Calculated properties

r2SCAN linear response, mean field predicts that CaVHO2 (I4/mcm) has a mean-field T_N from linear-response exchange constants of 723 K.
r²SCAN predicts that BaBi3 (P63/mmc) has a net magnetization of 0.0 μB per atom.
r²SCAN gives scheelite-type LuAsO4 a bulk modulus of 170 GPa.
r²SCAN predicts that Zr5NiSb3 (P63/mcm) has an energy release (−ΔE) on reactive uptake of F2 of 9.69 eV per molecule and a relative mass taken up as F2 in the first step of 19.4 %.
HSE06 gives Mn3FeGaS6 (P63) a maximum on-site magnetic moment of 4.25 Bohr magnetons and a J_s of 0.00 T.
PBE predicts that CaLaScO4 (Cmc21) has a ρ of 4.75 g cm⁻³, a signed distance to the hull of all other phases (positive above) of 80 meV per atom and an E_coh of 6.52 eV per atom.
r²SCAN gives NaZn2AlS4 (I-4) a V/N of 21 Å³ per atom.
r²SCAN gives AgAlSiTe4 (I-4) a ρ of 5.11 g cm⁻³, a signed distance to the hull of all other phases (positive above) of 42 meV per atom and an E_coh of 3.14 eV per atom.
r²SCAN predicts that LiCa2Os3 (R-3m) has a V/N of 18 Å³ per atom.
r²SCAN predicts that BaMg(SO4)2 (P-3m1) has a formation energy of -2.3 eV per atom.
r2SCAN+U gives CaMnTeO6 (P312) (element: Li) a mean binding energy of lithium atoms occupying interstitial voids of 2.44 eV per atom, a V_avg for Li intercalation of 2.44 V, a volumetric swelling on lithium uptake of 10.0 %, a moles of Li atoms taken up per mole of host formula units of 1 and an energy of the Li-filled structure relative to competing phases of 43 meV per atom.
r²SCAN predicts that AlHTe (I212121) has a formation energy of -0.2 eV per atom.
r²SCAN gives NiBe8B (R3m) a ρ of 2.99 g cm⁻³, an E_coh of 4.16 eV per atom and a Fermi-level density of states of 0.17 per eV per atom.
PBE gives GdCu5 (P6/mmm) a maximum on-site magnetic moment of 6.95 Bohr magnetons, a J_s of 0.00 T, an unsigned degree of spin polarisation at E_F of 0.0 % and a magnetic energy difference ΔE = E_other − E_FM (lowest-energy other order) of -2 meV per magnetic atom.
r2SCAN+rVV10 gives RbLuS2 (R-3m) a bulk modulus of 51 GPa.
r2SCAN+rVV10 predicts that Rb2CdCl4 (I4/mmm) has a formation energy of -2.0 eV per atom.
r²SCAN predicts that FeS (I-4m2) has a net magnetization of 0.0 μB per atom.
r²SCAN gives Lu2Os3Ir (P63/mmc) a bulk modulus of 235 GPa.
r2SCAN+rVV10 predicts that Rb2YBiS4 (P2/c) has a V/N of 28 Å³ per atom.
r²SCAN predicts that BaRu2O5F2 (C2) has a net magnetization of 0.0 μB per atom.
r²SCAN predicts that Ti6Ni7Al8Si8 (Fm-3m) has a ρ of 4.95 g cm⁻³, a signed distance to the hull of all other phases (positive above) of 57 meV per atom, an E_coh of 5.01 eV per atom and a Fermi-level density of states of 0.49 per eV per atom.
r2SCAN+U gives LTO La2NiO4 a formation energy of -3.0 eV per atom.
r²SCAN gives TaCrGe (P-62m) a ρ of 11.11 g cm⁻³, an E_coh of 5.32 eV per atom and a Fermi-level density of states of 0.59 per eV per atom.
r²SCAN predicts that Cr(OH)2 (P1) has a ρ of 3.16 g cm⁻³ and an E_coh of 4.11 eV per atom.